{"compound": "Au₂Ti₄N₃", "space_group": "#164", "method": "r²SCAN", "mean linear thermal expansion coefficient at 300 K within the full quasi-harmonic approximation (r2SCAN) [ppm/K]": 10.4, "percentage of the positive CTE contribution offset by negative-Grüneisen modes at 300 K (r2SCAN) [%]": 0.00, "min. directional CLTE (r2SCAN, 300 K) [ppm/K]": 8.0, "maximum coefficient of linear thermal expansion in any direction at 300 K (r2SCAN) [ppm/K]": 10.5}
{"compound": "Hf₈In₄N₅", "space_group": "#166", "method": "r²SCAN", "mean linear thermal expansion coefficient at 300 K within the full quasi-harmonic approximation (r2SCAN) [ppm/K]": 8.6, "percentage of the positive CTE contribution offset by negative-Grüneisen modes at 300 K (r2SCAN) [%]": 0.00}
{"compound": "copper metavanadate", "space_group": "#14", "method": "r²SCAN", "mean linear thermal expansion coefficient at 300 K within the full quasi-harmonic approximation (r2SCAN) [ppm/K]": 6.8, "percentage of the positive CTE contribution offset by negative-Grüneisen modes at 300 K (r2SCAN) [%]": 38}
{"compound": "Nb₃N₅", "space_group": "#63", "method": "r²SCAN", "mean linear thermal expansion coefficient at 300 K within the full quasi-harmonic approximation (r2SCAN) [ppm/K]": 5.5, "percentage of the positive CTE contribution offset by negative-Grüneisen modes at 300 K (r2SCAN) [%]": 10}